Relaxed structures from a DFT study of EtSH adsorbed on bare amorphous Al2O3

They can include metastable forms and reference structures, such as a clean host or a free molecule. Learned potentials proposed many of the starting structures, and made any amorphous part.

A slab (Al36C2H12O57S), relaxed in r2SCAN+rVV10 with the first 52 atoms held:
108
Lattice="10.3634 0 0 -0.0736 10.699 0 0 0 31" pbc="T T F"
H 0.559 4.656 5
H 9.607 0.713 5.199
H 5.632 10.403 5.731
O 0.467 5.129 5.829
O 9.748 10.666 5.761
H 9.216 6.821 6.071
O 5.081 10.394 6.52
H 5.85 3.325 6.611
H 1.074 0.032 6.696
O 8.667 6.339 6.703
O 9.895 2.857 6.856
O 7.309 9.059 6.923
O 7.394 1.112 7.008
O 5.21 2.731 7.013
O 2.407 3.369 7.13
Al 9.449 4.684 7.081
Al 1.776 5.05 7.104
O 2.843 6.349 7.106
Al 8.641 10.293 7.097
O 1.708 0.529 7.281
Al 1.059 2.227 7.485
Al 5.694 1.061 7.626
O 7.882 4.029 7.639
O 9.609 8.793 7.656
Al 8.473 2.212 7.85
Al 5.698 9.097 7.78
Al 8.071 7.673 7.858
O 3.776 9.044 8.201
Al 3.864 3.176 8.336
O 0.419 4.942 8.326
O 9.387 0.712 8.424
Al 3.141 7.388 8.432
O 4.031 1.361 8.509
O 6.329 7.542 8.528
Al 2.936 10.63 8.5
O 5.972 10.427 8.972
Al 6.879 4.149 9.114
O 0.801 2.328 9.245
O 5.134 4.168 9.174
Al 10.305 8.272 9.16
O 1.593 7.613 9.329
O 9.011 7.104 9.36
O 7.605 2.534 9.503
O 2.728 4.054 9.619
Al 0.226 0.58 9.739
O 4.096 6.629 9.674
Al 0.954 4.024 9.782
O 1.936 10.629 9.955
O 7.274 5.504 10.122
Al 5.875 6.843 10.183
O 9.971 9.604 10.252
Al 4.009 4.947 10.604
Al 5.889 10.108 10.679
Al 8.946 6.038 10.779
Al 8.094 1.826 10.992
O 10.145 4.615 11
Al 1.832 7.176 11.051
O 6.293 8.393 11.147
O 9.777 1.37 11.178
O 7.252 0.366 11.474
O 0.108 7.343 11.492
O 4.398 10.537 11.548
O 2.461 5.627 11.617
O 4.562 3.492 11.717
O 5.208 5.953 11.65
Al 2.527 10.355 11.69
O 2.548 8.512 11.934
Al 10.095 9.017 11.931
O 2.348 1.49 12.223
O 7.575 2.799 12.405
Al 0.598 1.374 12.518
O 8.522 5.836 12.499
O 0.772 10.314 12.548
Al 3.492 2.632 12.845
Al 6.912 8.339 12.823
O 8.545 9.058 12.779
Al 5.921 3.275 12.856
Al 9.885 4.649 12.883
Al 7.792 10.626 13.138
O 0.005 2.879 13.192
Al 4.849 0.041 13.328
Al 2.388 5.379 13.379
Al 5.132 6.061 13.371
O 4.998 1.807 13.522
O 6.275 9.859 13.591
O 0.71 5.577 13.803
Al 2.682 8.37 13.754
Al 8.724 2.629 13.851
O 2.941 3.86 13.885
O 6.083 4.655 13.934
O 3.529 6.694 13.912
O 6.455 7.086 13.872
O 3.426 9.916 13.959
O 8.667 0.973 14.185
Al 7.744 5.75 14.152
O 8.697 4.229 14.413
O 1.166 8.142 14.517
Al 0.1 6.872 14.894
O 8.796 6.766 15.134
H 0.746 3.944 15.87
H 2.369 5.977 16.461
C 0.713 4.262 16.912
H 8.955 4.636 17.002
S 1.119 6.054 16.957
H 9.441 3.004 17.474
H 1.5 3.756 17.468
C 9.71 4.06 17.537
H 9.706 4.352 18.588

A slab (Al36C2H12O57S), relaxed in r2SCAN+rVV10 with the first 52 atoms held:
108
Lattice="10.3634 0 0 -0.0736 10.699 0 0 0 31" pbc="T T F"
H 0.559 4.656 5
H 9.607 0.713 5.199
H 5.632 10.403 5.731
O 0.467 5.129 5.829
O 9.748 10.666 5.761
H 9.216 6.821 6.071
O 5.081 10.394 6.52
H 5.85 3.325 6.611
H 1.074 0.032 6.696
O 8.667 6.339 6.703
O 9.895 2.857 6.856
O 7.309 9.059 6.923
O 7.394 1.112 7.008
O 5.21 2.731 7.013
O 2.407 3.369 7.13
Al 9.449 4.684 7.081
Al 1.776 5.05 7.104
O 2.843 6.349 7.106
Al 8.641 10.293 7.097
O 1.708 0.529 7.281
Al 1.059 2.227 7.485
Al 5.694 1.061 7.626
O 7.882 4.029 7.639
O 9.609 8.793 7.656
Al 8.473 2.212 7.85
Al 5.698 9.097 7.78
Al 8.071 7.673 7.858
O 3.776 9.044 8.201
Al 3.864 3.176 8.336
O 0.419 4.942 8.326
O 9.387 0.712 8.424
Al 3.141 7.388 8.432
O 4.031 1.361 8.509
O 6.329 7.542 8.528
Al 2.936 10.63 8.5
O 5.972 10.427 8.972
Al 6.879 4.149 9.114
O 0.801 2.328 9.245
O 5.134 4.168 9.174
Al 10.305 8.272 9.16
O 1.593 7.613 9.329
O 9.011 7.104 9.36
O 7.605 2.534 9.503
O 2.728 4.054 9.619
Al 0.226 0.58 9.739
O 4.096 6.629 9.674
Al 0.954 4.024 9.782
O 1.936 10.629 9.955
O 7.274 5.504 10.122
Al 5.875 6.843 10.183
O 9.971 9.604 10.252
Al 4.009 4.947 10.604
Al 5.888 10.109 10.679
Al 8.947 6.036 10.779
Al 8.094 1.828 10.993
O 10.147 4.617 11
Al 1.832 7.176 11.052
O 6.292 8.393 11.147
O 9.777 1.369 11.177
O 7.25 0.367 11.475
O 0.107 7.342 11.495
O 4.398 10.539 11.548
O 2.459 5.628 11.621
O 5.208 5.951 11.648
O 4.566 3.488 11.711
Al 2.526 10.355 11.69
O 2.547 8.513 11.934
Al 10.095 9.018 11.931
O 2.345 1.49 12.223
O 7.576 2.799 12.409
Al 0.595 1.374 12.518
O 8.523 5.828 12.5
O 0.771 10.315 12.549
Al 3.494 2.631 12.838
Al 6.91 8.341 12.824
O 8.544 9.058 12.778
Al 5.921 3.274 12.855
Al 9.889 4.65 12.885
Al 7.793 10.627 13.137
O 0.001 2.882 13.188
Al 4.849 0.042 13.328
Al 2.388 5.383 13.385
Al 5.128 6.061 13.369
O 4.998 1.808 13.521
O 6.276 9.862 13.593
O 0.71 5.572 13.819
Al 2.685 8.369 13.755
Al 8.725 2.63 13.855
O 2.947 3.862 13.875
O 6.082 4.655 13.932
O 3.53 6.697 13.909
O 6.45 7.086 13.867
O 3.425 9.918 13.958
Al 7.737 5.747 14.148
O 8.675 0.972 14.183
O 8.692 4.228 14.426
O 1.169 8.138 14.515
Al 0.092 6.879 14.888
O 8.785 6.774 15.122
H 0.986 3.571 15.602
C 0.796 3.405 16.662
H 0.225 2.479 16.773
H 9.414 4.684 16.786
H 2.082 5.745 16.829
S 0.834 6.18 17.088
H 1.756 3.263 17.162
C 0.013 4.546 17.279
H 10.222 4.408 18.348

A slab (Al36C2H12O57S), relaxed in r2SCAN+rVV10 with the first 52 atoms held:
108
Lattice="10.3634 0 0 -0.0736 10.699 0 0 0 31" pbc="T T F"
H 0.559 4.656 5
H 9.607 0.713 5.199
H 5.632 10.403 5.731
O 0.467 5.129 5.829
O 9.748 10.666 5.761
H 9.216 6.821 6.071
O 5.081 10.394 6.52
H 5.85 3.325 6.611
H 1.074 0.032 6.696
O 8.667 6.339 6.703
O 9.895 2.857 6.856
O 7.309 9.059 6.923
O 7.394 1.112 7.008
O 5.21 2.731 7.013
O 2.407 3.369 7.13
Al 9.449 4.684 7.081
Al 1.776 5.05 7.104
O 2.843 6.349 7.106
Al 8.641 10.293 7.097
O 1.708 0.529 7.281
Al 1.059 2.227 7.485
Al 5.694 1.061 7.626
O 7.882 4.029 7.639
O 9.609 8.793 7.656
Al 8.473 2.212 7.85
Al 5.698 9.097 7.78
Al 8.071 7.673 7.858
O 3.776 9.044 8.201
Al 3.864 3.176 8.336
O 0.419 4.942 8.326
O 9.387 0.712 8.424
Al 3.141 7.388 8.432
O 4.031 1.361 8.509
O 6.329 7.542 8.528
Al 2.936 10.63 8.5
O 5.972 10.427 8.972
Al 6.879 4.149 9.114
O 0.801 2.328 9.245
O 5.134 4.168 9.174
Al 10.305 8.272 9.16
O 1.593 7.613 9.329
O 9.011 7.104 9.36
O 7.605 2.534 9.503
O 2.728 4.054 9.619
Al 0.226 0.58 9.739
O 4.096 6.629 9.674
Al 0.954 4.024 9.782
O 1.936 10.629 9.955
O 7.274 5.504 10.122
Al 5.875 6.843 10.183
O 9.971 9.604 10.252
Al 4.009 4.947 10.604
Al 5.883 10.111 10.68
Al 8.946 6.032 10.778
Al 8.093 1.834 10.998
O 10.151 4.616 10.999
Al 1.825 7.178 11.055
O 6.287 8.396 11.149
O 9.775 1.369 11.18
O 7.24 0.377 11.479
O 0.099 7.343 11.499
O 2.458 5.63 11.612
O 5.209 5.943 11.645
O 4.391 10.534 11.551
O 4.571 3.479 11.701
Al 2.518 10.349 11.699
Al 10.083 9.019 11.927
O 2.531 8.508 11.955
O 2.335 1.484 12.229
O 7.581 2.807 12.418
Al 0.583 1.37 12.529
O 8.519 5.802 12.495
O 0.76 10.308 12.561
Al 3.493 2.625 12.824
Al 6.903 8.346 12.828
O 8.535 9.066 12.772
Al 5.919 3.272 12.853
Al 9.897 4.651 12.883
Al 7.787 10.633 13.139
O -0.002 2.886 13.197
Al 4.844 0.041 13.33
Al 2.39 5.386 13.374
Al 5.128 6.053 13.365
O 4.994 1.806 13.52
O 6.273 9.866 13.598
O 0.716 5.581 13.808
Al 2.687 8.362 13.781
Al 8.722 2.642 13.87
O 2.958 3.866 13.856
O 6.085 4.652 13.931
O 3.535 6.691 13.903
O 6.443 7.083 13.858
O 3.42 9.919 13.962
Al 7.737 5.753 14.142
O 8.68 0.978 14.177
O 8.703 4.238 14.462
O 1.209 8.11 14.605
Al 0.093 6.869 14.906
O 8.774 6.827 15.068
H 1.14 3.143 15.697
H 2.601 5.1 16.186
H 9.931 4.836 16.498
H 2.531 2.656 16.654
C 1.611 3.241 16.675
C 1.944 4.693 16.953
S 0.427 5.735 17.023
H 0.954 2.83 17.443
H 2.427 4.822 17.921

A slab (Al36C2H12O57S), relaxed in r2SCAN+rVV10 with the first 52 atoms held:
108
Lattice="10.3634 0 0 -0.0736 10.699 0 0 0 31" pbc="T T F"
H 0.559 4.656 5
H 9.607 0.713 5.199
H 5.632 10.403 5.731
O 0.467 5.129 5.829
O 9.748 10.666 5.761
H 9.216 6.821 6.071
O 5.081 10.394 6.52
H 5.85 3.325 6.611
H 1.074 0.032 6.696
O 8.667 6.339 6.703
O 9.895 2.857 6.856
O 7.309 9.059 6.923
O 7.394 1.112 7.008
O 5.21 2.731 7.013
O 2.407 3.369 7.13
Al 9.449 4.684 7.081
Al 1.776 5.05 7.104
O 2.843 6.349 7.106
Al 8.641 10.293 7.097
O 1.708 0.529 7.281
Al 1.059 2.227 7.485
Al 5.694 1.061 7.626
O 7.882 4.029 7.639
O 9.609 8.793 7.656
Al 8.473 2.212 7.85
Al 5.698 9.097 7.78
Al 8.071 7.673 7.858
O 3.776 9.044 8.201
Al 3.864 3.176 8.336
O 0.419 4.942 8.326
O 9.387 0.712 8.424
Al 3.141 7.388 8.432
O 4.031 1.361 8.509
O 6.329 7.542 8.528
Al 2.936 10.63 8.5
O 5.972 10.427 8.972
Al 6.879 4.149 9.114
O 0.801 2.328 9.245
O 5.134 4.168 9.174
Al 10.305 8.272 9.16
O 1.593 7.613 9.329
O 9.011 7.104 9.36
O 7.605 2.534 9.503
O 2.728 4.054 9.619
Al 0.226 0.58 9.739
O 4.096 6.629 9.674
Al 0.954 4.024 9.782
O 1.936 10.629 9.955
O 7.274 5.504 10.122
Al 5.875 6.843 10.183
O 9.971 9.604 10.252
Al 4.009 4.947 10.604
Al 5.888 10.107 10.678
Al 8.927 6.026 10.762
Al 8.142 1.827 10.991
O 10.138 4.647 10.976
Al 1.862 7.185 11.059
O 6.302 8.39 11.146
O 9.81 1.319 11.239
O 7.257 0.372 11.444
O 0.146 7.363 11.544
O 2.465 5.623 11.621
O 5.212 5.948 11.644
O 4.395 10.521 11.558
O 4.561 3.483 11.706
Al 2.514 10.349 11.668
Al 10.088 9.034 11.901
O 2.61 8.5 11.954
O 2.353 1.445 12.241
O 7.575 2.81 12.387
O 8.53 5.869 12.495
O 0.81 10.244 12.545
Al 0.617 1.322 12.727
Al 3.491 2.607 12.819
Al 5.921 3.262 12.841
Al 6.917 8.333 12.826
O 8.558 9.049 12.778
Al 9.887 4.661 12.859
O -0.019 2.939 13.118
Al 7.8 10.632 13.086
Al 4.861 0.023 13.329
Al 2.393 5.358 13.384
Al 5.131 6.048 13.365
O 5.005 1.794 13.509
O 6.301 9.863 13.574
Al 8.734 2.66 13.831
O 0.712 5.614 13.789
Al 2.743 8.344 13.771
O 2.924 3.828 13.858
O 6.083 4.646 13.92
O 3.533 6.666 13.911
O 6.444 7.081 13.869
O 8.696 0.986 14.103
Al 7.728 5.747 14.148
O 3.511 9.858 14.053
O 8.694 4.257 14.408
Al 0.008 7.012 14.594
O 1.229 8.17 14.603
O 8.786 6.836 15.079
S 0.935 1.019 15.318
H 1.038 10.378 15.274
H 3.331 1.105 15.399
C 2.54 1.482 16.042
H 2.552 2.571 16.002
C 2.685 0.944 17.452
H 2.601 10.552 17.454
H 3.637 1.273 17.874
H 1.881 1.297 18.098

A slab (Al36C2H12O57S), relaxed in r2SCAN+rVV10 with the first 52 atoms held:
108
Lattice="10.3634 0 0 -0.0736 10.699 0 0 0 31" pbc="T T F"
H 0.559 4.656 5
H 9.607 0.713 5.199
H 5.632 10.403 5.731
O 0.467 5.129 5.829
O 9.748 10.666 5.761
H 9.216 6.821 6.071
O 5.081 10.394 6.52
H 5.85 3.325 6.611
H 1.074 0.032 6.696
O 8.667 6.339 6.703
O 9.895 2.857 6.856
O 7.309 9.059 6.923
O 7.394 1.112 7.008
O 5.21 2.731 7.013
O 2.407 3.369 7.13
Al 9.449 4.684 7.081
Al 1.776 5.05 7.104
O 2.843 6.349 7.106
Al 8.641 10.293 7.097
O 1.708 0.529 7.281
Al 1.059 2.227 7.485
Al 5.694 1.061 7.626
O 7.882 4.029 7.639
O 9.609 8.793 7.656
Al 8.473 2.212 7.85
Al 5.698 9.097 7.78
Al 8.071 7.673 7.858
O 3.776 9.044 8.201
Al 3.864 3.176 8.336
O 0.419 4.942 8.326
O 9.387 0.712 8.424
Al 3.141 7.388 8.432
O 4.031 1.361 8.509
O 6.329 7.542 8.528
Al 2.936 10.63 8.5
O 5.972 10.427 8.972
Al 6.879 4.149 9.114
O 0.801 2.328 9.245
O 5.134 4.168 9.174
Al 10.305 8.272 9.16
O 1.593 7.613 9.329
O 9.011 7.104 9.36
O 7.605 2.534 9.503
O 2.728 4.054 9.619
Al 0.226 0.58 9.739
O 4.096 6.629 9.674
Al 0.954 4.024 9.782
O 1.936 10.629 9.955
O 7.274 5.504 10.122
Al 5.875 6.843 10.183
O 9.971 9.604 10.252
Al 4.009 4.947 10.604
Al 5.886 10.118 10.675
Al 8.962 6.043 10.773
Al 8.096 1.837 10.998
O 10.146 4.61 11.001
Al 1.824 7.168 11.048
O 6.287 8.397 11.139
O 9.777 1.382 11.174
O 7.246 0.375 11.48
O 0.091 7.326 11.469
O 4.398 10.544 11.54
O 2.456 5.628 11.632
O 4.582 3.478 11.685
O 5.209 5.964 11.658
Al 2.522 10.362 11.689
O 2.53 8.523 11.904
Al 10.112 9.001 11.956
O 2.343 1.509 12.205
O 7.587 2.811 12.419
Al 0.599 1.387 12.51
O 8.529 5.83 12.495
O 0.765 10.334 12.54
Al 3.498 2.639 12.819
Al 5.918 3.255 12.836
Al 6.898 8.34 12.805
O 8.537 9.052 12.792
Al 9.906 4.645 12.877
Al 7.781 10.628 13.139
O -0.007 2.879 13.203
Al 4.836 0.041 13.32
Al 2.38 5.395 13.41
Al 5.094 6.073 13.377
O 4.999 1.804 13.506
O 6.261 9.847 13.59
Al 2.638 8.386 13.728
O 0.697 5.557 13.831
Al 8.729 2.635 13.888
O 3.005 3.89 13.85
O 6.074 4.655 13.902
O 3.514 6.737 13.895
O 6.472 7.075 13.877
O 3.387 9.935 13.917
Al 7.671 5.662 14.051
O 8.628 0.977 14.204
O 1.06 8.151 14.349
O 8.69 4.253 14.431
Al 0.283 6.803 15.066
O 8.805 6.769 15.083
H 8.402 7.468 15.605
H 0.937 3.587 15.755
C 0.829 3.519 16.838
H 9.473 4.82 16.996
H 0.268 2.61 17.081
S 1.022 6.316 17.076
H 1.831 3.421 17.258
C 0.121 4.74 17.398
H 0.035 4.674 18.484
